Simulation summary

CdHgSTe (P3m1), -2% biaxial strain in the (0001) plane by PET-OMat-S (machine-learned potential) → volume per atom 30.8 A^3/atom
Ba2ZrTiO6 (#123), +1% [001] uniaxial strain by rigid-ion Morse (force field) → E_strain 1.040 meV per atom, uniaxial stress (+ tensile, − compressive) 2.370 GPa
Ti3Pt3Ge2Si (#156), +1% biaxial (0001) strain at constant perpendicular cell length by DFT-PBE → nearest-neighbor distance averaged over all atoms 2.574 Å, minimum distance from Pt to its nearest neighbors 2.535 Å, largest Pt–ligand distance in the first coordination shell 2.631 Å
Li2BiAsF12 (P-1) by vdW-DF (remark: doubtful: it includes the strain energy of another functional's geometry) → E_f -2.27 eV/atom
TiZrO4 (#88) by MACE-MPA-0+D3(BJ) (machine-learned potential) → volume per atom 11.0 A^3/atom
BaTaO3 (#221), +1.5% (111) biaxial strain by PET-OMAD-S (machine-learned potential) → volume per atom 13.7 A^3/atom
GeZrO4 (Cmmm) by rigid-ion Morse (force field) → lowest Γ-point phonon frequency excluding acoustic modes (imaginary reported as negative) 137.5 cm-1
L10 NiCu (P4/mmm), +4.5% biaxial strain in the (100) plane by DFT-PBEsol → volume per atom 11.4 A^3/atom
CoNiGeSi (Pm) by DFT-r2SCAN (remark: doubtful: it includes the strain energy of another functional's geometry) → E_f -0.30 eV/atom
MoWSe4 (#164), +1.2% [11-20] uniaxial strain by GFN1-xTB (tight binding) (remark: doubtful) → conduction-band effective mass 1.00 m_e
Na2AuP (Cmcm), +1% uniaxial strain along [001] by DFT-PBE → lowest Γ-point phonon frequency excluding acoustic modes (imaginary reported as negative) 19.03 cm-1
Hf2Zn (#139) by WC → volume per atom 19.1 A^3/atom
Ba2MnTaO6 (#123) by DFT-PBE → electronic DOS in a window of about ±0.2 eV centered on the Fermi energy 0.074 states/eV per atom, spin polarisation in the vicinity of the Fermi level 97.83 %, max. atomic spin moment ms 3.659 μB
Ni5Zn4Si (P4/mmm) by DFT-PBE → mass density 8.085 g/cm3, nearest-neighbor distance averaged over all atoms 2.477 Å, lattice parameter a 2.728 Å, lattice constant c 16.09 Å, ⟨dNN⟩ (Si site, 8-fold coordination) 2.364 Å
Ta2TiVC4 (P2/m), +2% biaxial strain in the (010) plane, other dimensions held by DFT-PBEsol → nearest-neighbor distance averaged over all atoms 2.180 Å, minimum distance from Ta to its nearest neighbors 2.206 Å, largest Ta–ligand distance in the first coordination shell 2.237 Å
Sb4GaVO10 (#8), -0.8% (001) biaxial strain by DFT-PBE (remark: doubtful) → reciprocal of the direction-averaged inverse hole effective mass 3.012 m_e
Ti2AlC MAX phase, under an applied pressure of 12 GPa by DFT-r2SCAN → volume per atom 12.9 A^3/atom
ZrW2N3 (#139) by DFT-PBE → lowest Γ-point phonon frequency excluding acoustic modes (imaginary reported as negative) -101.9 cm-1
Sb4SeTe5 (#8) by PBEsol+D3 → volume per atom 30.3 A^3/atom
MoS2, nanosheet, uniaxial Δa/a0 = +2% at fixed transverse dimensions, with a the shortest lattice vector by PET-OMAD-S (machine-learned potential) (remark: without LO-TO splitting) → maximum zone-center phonon frequency (no LO-TO splitting) 457 cm-1
WMo3N2 (#115), P-4m2-ordered, unlike-pair fraction 50% by DFT (LDA) → electronic DOS in a window of about ±0.4 eV centered on the Fermi energy 0.611 states/eV per atom, energy difference ΔE with respect to the Pmm2 ordered configuration -1.057 meV per atom
NbWSn2S8 (#8), [100] axis strained by +3%, remaining dimensions unchanged by optB88-vdW → electronic DOS in a window of about ±0.4 eV centered on the Fermi energy 0.373 states/eV per atom
NaLiCo2O4 (#25) by DFT-PBEsol → largest Na–ligand distance in the first coordination shell 2.309 Å
SrPbNd4O8 (#38) by DFT-HSE06 → magnetization M 0.86 μ_B/atom